crystal & case & functional & remark & result \\
\hline
exchange reaction HfI4(g) + BH3(g) → HfHI3(g) + BH2I(g) & - & PW6B95-D3(BJ)//ωB97X-D3(BJ) & not checked against measurements & enthalpy of reaction at 298 K 118.8 kJ/mol \\
the gas-phase reaction HfCp2Cl2 + SiF(OH)(OSiH3)2 → Hf(OSiF(OSiH3)2)Cp2Cl + HCl & second reactant: a molecular model of a silanol beside a fluoride; surface modeled: silica & r2SCAN-D4//ωB97X-D3(BJ) & not checked against measurements & enthalpy of reaction at 298 K -1.8 kJ/mol \\
gas-phase reaction TeHI → Te + HI & - & r2SCAN-D4//PBE0-D3(BJ) & not checked against measurements; spin-orbit coupling is treated only roughly & reaction enthalpy at 298 K 140.7 kJ/mol \\
gas-phase reaction MoBr4 + NH3 → MoBr3(NH2) + HBr & - & r2SCAN-D4//PBE0-D3(BJ) & not checked against measurements & reaction enthalpy at 298 K 60.8 kJ/mol \\
gas-phase reaction SiBr2Cl2 → SiBr2Cl + Cl & - & optB88-vdW//PBE0-D3(BJ) & not checked against measurements & reaction enthalpy at 298 K 417.4 kJ/mol \\
gas-phase proton-transfer reaction Co(CH2CHCH2)(CO)3 + N2H4 → Co(NH2NH)(CO)3 + CH3CHCH2 & - & r2SCAN-D4//ωB97X-D3(BJ) & the same calculation in ωB97M-V missed its lab check on transition metals' reaction enthalpies & enthalpy of reaction at 298 K 26.7 kJ/mol \\
the gas-phase insertion SiH2Cl2 + SiCl2 → SiH2ClSiCl3 & - & r2SCAN-D4//ωB97X-D3(BJ) & - & enthalpy of reaction at 298 K -150.4 kJ/mol \\
the gas-phase reaction Ni(Me-amd)2 → Ni(CH3NCNCH3)(Me-amd) + CH3 & Me-amd: N,N'-dimethylacetamidinate & ωB97M-V//PBE0-D3(BJ) & not checked against measurements & reaction enthalpy at 298 K 344.0 kJ/mol \\
gas-phase reaction MgH2 + NH3 → MgH(NH2) + H2 & - & ωB97M-V//PBE0-D3(BJ) & not checked against measurements & reaction enthalpy at 298 K -44.5 kJ/mol; ΔG_rxn at 298 K and 1 bar -43 kJ/mol; ΔG_rxn at 500 K and 1 bar -43 kJ/mol; ΔG_rxn at 700 K and 1 bar -44 kJ/mol \\
the gas-phase reaction Ir(acac)(cod) → Ir(acac) + cod & acac: acetylacetonate, cod: 1,5-cyclooctadiene & r2SCAN-D4//PBE0-D3(BJ) & not checked against measurements & reaction enthalpy at 298 K 494.9 kJ/mol \\
the gas-phase reaction Al(MeCp)(CH3)2 → Al(MeCp) + C2H6 & - & rev-vdW-DF2//PBE0-D3(BJ) & not checked against measurements & reaction enthalpy at 298 K 39.5 kJ/mol \\
exchange reaction SiF4(g) + Al(C2H5)3(g) → SiF3CH2CH3(g) + Al(C2H5)2F(g) & - & ωB97M-V//ωB97X-D3(BJ) & not checked against measurements & enthalpy of reaction at 298 K -76.9 kJ/mol; molar Gibbs energy change on reaction at 100 °C and a pressure of 1 bar -87.3 kJ/mol; molar Gibbs energy change on reaction at 200 °C and a pressure of 1 bar -90.3 kJ/mol; molar Gibbs energy change on reaction at 300 °C and a pressure of 1 bar -93.3 kJ/mol; molar Gibbs energy change on reaction at 400 °C and a pressure of 1 bar -96.3 kJ/mol \\
the gas-phase reaction SiMe(NMe2)3 + HF → SiMeF(NMe2)2 + HNMe2 & - & PBE0-D3(BJ) & not checked against measurements & reaction enthalpy at 298 K -88.8 kJ/mol; molar reaction entropy Δ_rS_m at 298 K and 1 bar 37 J/(mol K) \\
gas-phase reaction HfBr4 → HfBr3 + Br & - & RPBE//PBE0-D3(BJ) & not checked against measurements & reaction enthalpy at 298 K 402.1 kJ/mol \\
the gas-phase reaction NbI3 → NbI2 + I & - & rev-vdW-DF2//PBE0-D3(BJ) & not checked against measurements & reaction enthalpy at 298 K 302.1 kJ/mol \\
gas-phase reaction Si2H6 + HF → SiH3F + SiH4 & - & r2SCAN-D4//PBE0-D3(BJ) & not checked against measurements & reaction enthalpy at 298 K -120.8 kJ/mol \\
gas-phase proton-transfer reaction AlF3 + HI → AlF2I + HF & - & PW6B95-D3(BJ)//ωB97X-D3(BJ) & - & enthalpy of reaction at 298 K 35.0 kJ/mol \\
gas-phase reaction Al(CH3CH(CH3)O)(CH3)2 + SiH3NHSiH3 → Al(N(SiH3)2)(CH3)2 + CH3CH(CH3)OH & second reactant: a molecular model of an imide bridge; surface modeled: silicon nitride & CCSD(T)//ωB97X-D3(BJ) & not checked against measurements & enthalpy of reaction at 298 K 30.9 kJ/mol \\
gas-phase reaction BF3 + NH3 → BF2(NH2) + HF & - & CCSD(T)//PBE0-D3(BJ) & not checked against measurements & reaction enthalpy at 298 K 24.2 kJ/mol \\
gas-phase reaction Nb(N(CH3)2)5 → Nb(N(CH3)2)4 + N(CH3)2 & - & rev-vdW-DF2//PBE0-D3(BJ) & not checked against measurements & reaction enthalpy at 298 K 236.8 kJ/mol \\
the gas-phase reaction CH3NHCCH → CH3NCCH + H & - & CCSD(T)//PBE0-D3(BJ) & not checked against measurements & reaction enthalpy at 298 K 350.7 kJ/mol \\
gas-phase reaction Ru(EtCp)Me(CO)2 + H2 → RuHMe(CO)2 + EtCpH & - & PBE0-D3(BJ) & not checked against measurements & reaction enthalpy at 298 K 218.8 kJ/mol; molar reaction entropy Δ_rS_m at 298 K and 1 bar 95 J/(mol K) \\
gas-phase reaction SiH3OH → SiHOH + H2 & - & PBE0-D3(BJ) & not checked against measurements & reaction enthalpy at 298 K 194.8 kJ/mol; ΔrS at 298 K, 1 bar 115 J/(mol K) \\
gas-phase reaction Al(CH3)2Cl → Al(CH3) + CH3Cl & - & optB88-vdW//PBE0-D3(BJ) & not checked against measurements & reaction enthalpy at 298 K 331.1 kJ/mol \\
the gas-phase reaction SiBr(CH3)3 → Si(CH2)(CH3)2 + HBr & - & rev-vdW-DF2//PBE0-D3(BJ) & not checked against measurements & reaction enthalpy at 298 K 302.5 kJ/mol \\
gas-phase reaction cyclo[CH(SiI3)CHCHCHCH] → Cp + SiI3 & - & r2SCAN+rVV10//PBE0-D3(BJ) & not checked against measurements & reaction enthalpy at 298 K 251.2 kJ/mol \\
gas-phase reaction Rh(hfac)(C2H4)2 + H2 → RhH(C2H4)2 + Hhfac & hfac: hexafluoroacetylacetonato & ωB97M(2)//PBE0-D3(BJ) & not checked against measurements & reaction enthalpy at 298 K 169.7 kJ/mol \\
gas-phase abstraction from SiH2(CH3)2 by OH to form SiH(CH3)2 and H2O & - & r2SCAN-D4//ωB97X-D3(BJ) & - & enthalpy of reaction at 298 K -104.5 kJ/mol \\
gas-phase reaction CH3CH2CH2CH3 → 2 C2H5 & - & ωB97M(2)//PBE0-D3(BJ) & - & reaction enthalpy at 298 K 373.6 kJ/mol \\
gas-phase reaction BiBr3 + H2O → BiBr2(OH) + HBr & - & ωB97M-V//PBE0-D3(BJ) & not checked against measurements & reaction enthalpy at 298 K 75.7 kJ/mol; ΔG_rxn at 298 K and 1 bar 72 kJ/mol; ΔG_rxn at 500 K and 1 bar 69 kJ/mol; ΔG_rxn at 700 K and 1 bar 64 kJ/mol \\
gas-phase reaction Ti(NMe2)3(NEt2) → Ti(NHEt)(NMe2)3 + C2H4 & - & ωB97M(2)//PBE0-D3(BJ) & not checked against measurements & reaction enthalpy at 298 K 82.4 kJ/mol \\
the gas-phase reaction Ti(CH3CH(CH3)O)4 → Ti(CH3CH(CH3)O)3(CH3CHO) + CH3 & - & r2SCAN+rVV10//PBE0-D3(BJ) & not checked against measurements & reaction enthalpy at 298 K 311.1 kJ/mol \\